DFT results

orthorhombic rubidium tetrafluoroaluminate (RbAlF₄) [Cmcm]
functional: r2SCAN+rVV10
atomization energy per atom: 4.95 eV atom⁻¹

monoclinic OsSbTe [P2₁/c]
functional: r2SCAN
bulk modulus B0: 127 GPa

rhombohedral CaLa₆Zr₆F₄₄ [R3]
functional: PBE0
heat of formation: -4.11 eV atom⁻¹

orthorhombic ErPdSi [Imm2]
functional: PBE
remark: 4f levels left out
computed bandgap: 0.00 eV

trigonal LiLuO₂ [P3m1]
functional: HSE06
computed bandgap: 5.85 eV

cubic ZnSc₂S₄ [Fd-3m], gap: G0W0, wavelength: 589, thickness: 500
functional: an independent-particle absorption spectrum (r2SCAN+rVV10, shifted to G0W0's gap)
computed absorption onset offset E_onset − Eg: 1.06 eV
real part of the complex refractive index at 589 nm: 2.63
optical anisotropy Δn (589 nm): 0.000

monoclinic iron(III) chloride (FeCl₃) [Cm]
functional: r2SCAN
maximum on-site magnetic moment: 3.79 μB
net magnetization: 0.00 T
energetic preference for ferromagnetism over the lowest-lying alternative ordering: -7 meV per magnetic atom
expt.: FeCl3 (rhombohedral): ordered moment = 4.3 μB (for Fe, neutron diffraction)

Ba3ZnMn2O6 [C2]
functional: r2SCAN
largest altermagnetic band splitting: 0.14 eV
average altermagnetic spin splitting: 0.051 eV
altermagnetic (AM) stabilisation energy ΔE = min(E_non-AM) − min(EAM): 5.6 meV per magnetic atom

tetragonal Na₂MnZrSe₄ [I-4]
functional: r2SCAN
volumetric mass density: 3.52 g/cm3
atomization energy per atom: 3.91 eV atom⁻¹

cubic LiMoTeS [F-43m]
functional: r2SCAN
net spin moment: 0.00 μB per atom

tetragonal chromium antimonate (CrSbO₄) [I4₁md]
functional: r2SCAN+rVV10
volumetric mass density: 6.14 g/cm3
E_compound − E_competing phases: -112 meV per atom
atomization energy per atom: 5.01 eV atom⁻¹

CuZnMnO4 [Imma]
functional: r2SCAN+U
heat of formation: -1.54 eV atom⁻¹

RbEuS2 [R-3m]
functional: PBE
heat of formation: -1.60 eV atom⁻¹

monoclinic CaLu₂Hf₄N₄S₆ [Pm], no spin
functional: HSE06
heat of formation: -1.89 eV atom⁻¹

Na4FeBi4As [I4/mmm]
functional: PBE with spin-orbit coupling in second variation
magneto-crystalline anisotropy coefficient K within GGA-PBE: 0.38 MJ/m³
magnetocrystalline anisotropy energy per magnetic atom (PBE): 0.638 meV
PBE orbital magnetic moment of the most magnetic atom: 0.050 μB

α-boron suboxide
functional: PBE
computed direct gap Eg^dir: 1.88 eV

monoclinic Zn₇Mn₂O₉ [Cm]
functional: r2SCAN+U
heat of formation: -1.75 eV atom⁻¹

triclinic Mg(SO₃F)₂·2H₂O [P-1]
functional: r2SCAN+rVV10
net spin moment: 0.00 μB per atom

orthorhombic Na₂AlCrO₄ [Pmc2₁]
functional: PBE
computed bandgap: 2.22 eV

cubic Cs₂RbLuCl₆ [Fm-3m]
functional: an optimally tuned hybrid (PBE-based, with a spin-orbit correction)
computed smallest vertical gap minus fundamental gap at the optimally tuned hybrid level: 0.00 eV

ThRu2P2 [I4/mmm]
functional: r2SCAN
mean atomic volume: 16.5 A^3/atom

orthorhombic Li₂AgAs [Cmcm]
functional: r2SCAN+rVV10
mean atomic volume: 17.5 A^3/atom

LiRuO3 [R3c]
functional: r2SCAN
mean atomic volume: 9.6 A^3/atom

tetragonal RbCoF₄ [P4/mmm]
functional: HSE06
maximum on-site magnetic moment: 3.15 μB
net magnetization: 0.00 T
energetic preference for ferromagnetism over the lowest-lying alternative ordering: -118 meV per magnetic atom